## N2 W1 Zr1 (space group P$\bar{3}$m1)
HSEsol results
computed band-gap energy: 0.00 eV

## Al5 Co4 Nb1 Ti2 (space group Pm), -2.25% isotropic strain within the (100) plane
PBEsol results
computed band-gap energy: 0.00 eV

## wurtzite GaAs (space group P63mc), -0.75% biaxial strain in the (0001) plane
HSE06 results
computed band-gap energy: 1.33 eV
lab value: unstrained GaAs (phase not stated): band gap 1.42 eV (crystalline material)

## Mn1 S1 (space group P4/nmm), P = 2 GPa
LAK results
computed band-gap energy: 0.00 eV

## TaPt7Si8 (space group Pm)
PBEsol results
computed band-gap energy: 0.00 eV

## Ag1 Hg1 O1 (space group P4/mmm), P = 2.5 GPa
revPBE results
computed band-gap energy: 0.00 eV

## Fe2P-type BaCl$_2$, -3% [0001] uniaxial strain, lateral dimensions fixed
PBE0@PBE results
computed band-gap energy: 6.46 eV

## Al1 As2 Ga2 P1 (space group I$\bar{4}$m2), +1.5% [100] uniaxial strain, lateral dimensions fixed
PBE0@PBE results
computed band-gap energy: 2.60 eV